Computed values

We ran harmonic transition-state theory on optB88-vdW//rev-vdW-DF2 on *CH$_3$NC(CH$_2$)NCH$_2$ → *CH$_3$NC(CH$_2$)N + *CH$_2$ on the Si-terminated (111) facet of NiSi$_2$ (remark: the same calculation in rev-vdW-DF2 missed its lab check on barriers) and found that its log10(k$_f$/s⁻¹) at 200 °C is 2.1, its log10(k$_f$/s⁻¹) at 300 °C is 4.1, its log10(k$_f$/s⁻¹) at 400 °C is 5.4 and its log10 of the backward rate constant in site⁻¹ s⁻¹ at 300 °C and unit coverages is 4.5.